Calculated properties

Within r²SCAN with HSE06 band edges, Hᵢ in Sc₂(CN₂)₃ (No. 167) is found to have a transition level above valence band (+1/-1) of 2.83 eV and a transition level below conduction band (+1/-1) of 1.84 eV.

Mg on Cu's site in CuNiSbS3 (P212121) was studied in r²SCAN with HSE06 band edges, where its transition level above valence band (+1/0) equals 1.41 eV and its transition level below conduction band (+1/0) equals 0.01 eV.

Within DD-RSH-CAM, Al on V's site in AlVO4 (C2/m) (remark: further charges may be stable) is found to have a transition level above valence band (+1/-1) of 2.41 eV, a transition level below conduction band (+1/-1) of 2.66 eV, a transition level above valence band (-1/-2) of 3.51 eV and a transition level below conduction band (-1/-2) of 1.56 eV.

Si on Ga's site in GaAl3N4 (Pm) was studied in DFT-HSE06, where its transition level above valence band (+1/0) equals 4.88 eV and its transition level below conduction band (+1/0) equals 0.05 eV.